Computed values

In2SeS (R3m), two-dimensional (2D) nanosheet, 2-layer-thick film / r2SCAN+D3(BJ) / electron band mass 0.21 m0
AlCl3 (C2/m), sheet, 2 layers / optB88-vdW / electron band mass 1.45 m0
CsRbSnBr4Cl2 (I-4m2) / rev-vdW-DF2 / electron band mass 0.45 m0
Hf2S3Se (Cm) / r2SCAN+rVV10 (remark: doubtful) / electron band mass 0.54 m0